DFT results

1. manganese titanium antimonide Mn2TiSb (Fm-3m): DFT-r2SCAN μ0M 0.92 T, spin polarization P at the Fermi energy -16 %
2. potassium magnesium plutonium chloride K3Mg2PuCl9 (P-3m1): r2SCAN+U μ0M 0.17 T
3. intermetallic MnPd12Pt3 (P4/mmm): DFT-r2SCAN μ0M 0.44 T, spin polarization P at the Fermi energy -37 %
4. thallium cobalt fluoride Tl2Co3F8 (C2/m): r2SCAN+U+rVV10 μ0M 0.50 T
5. chromium thorium selenide CrThSe3 (Pnma): DFT-r2SCAN μ0M 0.39 T
6. potassium lanthanum protactinium sulfide K3La3PaS8 (R-3m): r2SCAN+rVV10 μ0M 0.026 T
7. Ag2CrO2 (P-3m1): r2SCAN+U μ0M 0.50 T, spin polarization P at the Fermi energy 81 %
8. intermetallic RhPd15Cu4 (P4/mmm): DFT-r2SCAN μ0M 0.18 T, spin polarization P at the Fermi energy -25 %
9. intermetallic SrCa3Ni (P-1): r2SCAN+rVV10 μ0M 0.012 T, spin polarization P at the Fermi energy 5 %
10. potassium barium neptunium oxide KBa4Np3O12 (R-3): r2SCAN+U μ0M 0.20 T
11. CrGeIrO6 (P42nm): r2SCAN+U μ0M 0.13 T
12. Rh6PtSn (C2/m): DFT-r2SCAN μ0M 0.11 T, spin polarization P at the Fermi energy 9 %
13. cerium silver sulfide Ce2AgS4 (Fdd2): DFT-r2SCAN μ0M 0.071 T, spin polarization P at the Fermi energy 99 %
14. CuNb2O6 (copper niobate) (C2): DFT-r2SCAN μ0M 0.12 T
15. PuTlGe2Br8 (P-1): r2SCAN+rVV10 μ0M 0.14 T
16. intermetallic CoPt12In3 (P4/mmm): DFT-r2SCAN μ0M 0.16 T, spin polarization P at the Fermi energy 0.0 %